First-principles data

SnMgO2 (P21/m) by PBE+D3(BJ) → calculated min. direct gap 2.280 eV
ordered In0.5Al0.5Sb (R3m) by PET-OMat-S (machine-learned potential) → bulk elastic modulus 43 GPa
TaNbW2O8 (Pm) by r²SCAN → V/N 11.4 A^3/atom
zinc-blende CuCl (F-43m), +1.5% uniaxial deformation along [110] by GFN1-xTB (tight binding) → min. optical phonon freq. at Γ (imag. as negative) 214.0 cm-1
In6TeS5, sheet, +1.5% uniaxial strain along a shortest lattice vector by HSE06@PBE → calculated min. direct gap 2.689 eV
V6PtPd (P4/mmm), -1% biaxial strain in the (001) plane by GGA-PBE → electronic density of states near the Fermi level (within about 0.2 eV) 1.231 states/eV per atom, strain energy 1.562 meV/atom, direction-averaged in-plane stress σip (positive for tension) -1.793 GPa
CuPt-ordered Ga0.5Al0.5As, 2 GPa by GFN1-xTB (tight binding) → V/N 22.1 A^3/atom
LiZnNbO4 (P4122), +1% biaxial strain in the (100) plane by GGA-PBE → calculated E_gap 2.94 eV
ordered Hf0.5Ti0.5N (P-6m2) by optB88-vdW (remark: without LO-TO splitting) → ω_max(Γ) 660 cm-1
SnCu3O4 (P3m1) by GGA-PBE → electronic density of states near the Fermi level (within about 0.2 eV) 0.835 states/eV per atom
PtPdGeSi (Pmc21) by PBE+SOC → electronic density of states near the Fermi level (within about 0.2 eV) 0.254 states/eV per atom
NaAuSe (P4/nmm) by mBJ → calculated E_gap 0.32 eV
ferroelectric orthorhombic ZrO2, (100) in-plane biaxial strain of +3% by GGA-PBEsol (remark: doubtful) → electron effective mass m* 1.57 m_e
EuPdCd4 (Cmcm) by PBE+U → net magnetization 1.20 μ_B/atom
CdSn2Te3 (P-3m1), lattice parameters set to CdGe2Te3 values by r²SCAN → average distance from each atom to its closest neighbor 2.990 angstrom, Sn-site bond length averaged over the 6 nearest neighbours 3.037 angstrom
SiC (P63mc) by PET-OMat-S (machine-learned potential) → formation energy per atom -0.26 eV/atom [experiment: SiC (3C, F-43m): formation enthalpy -62.7 kJ/mol (298 K)]
CdHg2Zn2S5 (Imm2), (010) in-plane biaxial strain of -1.5% by PET-MAD-S 1.6 (machine-learned potential) → strain energy 3.008 meV/atom, direction-averaged in-plane stress σip (positive for tension) -1.399 GPa
Mg2HgSeTe2 (I-4m2) by PET-OMAD-S (machine-learned potential) → V/N 31.2 A^3/atom
Co2HfSi2 (I4/mmm), +2.4% biaxial strain in the (001) plane by GGA-PBEsol → V/N 13.3 A^3/atom
Na2TaNbO6 (R3), (0001) in-plane biaxial strain of +1% by GGA-PBE → strain perpendicular to the (0001) plane -0.550 %
Cs2Mg2SbBi (P4mm) by GGA-PBE → calculated E_gap 0.73 eV
LiScF4 (R-3m), +1.5% [0001]/[1-100] shear strain by GGA-PBEsol (remark: doubtful) → electron effective mass m* 7.79 m_e
MnBi2Te4, 2D form, biaxial strain ε∥ = +2% by GGA-PBE → net magnetization 0.71 μ_B/atom
Co3Ni4Sn4 (P3m1) by MACE-MPA-0 (machine-learned potential) → V/N 14.6 A^3/atom